compound & space group & system & theory & remark & electron affinity [eV] \\
\hline
trigonal Ge2SbInS5 & P3m1, trigonal & ultrathin sheet, number of layers: 1 & r2SCAN+SOC & doubtful & 4.65 \\